Calculations on Nb4Mo in I4/m with DFT-PBEsol yield a phonon-limited resistivity at 300 K of 13.8 μΩ cm.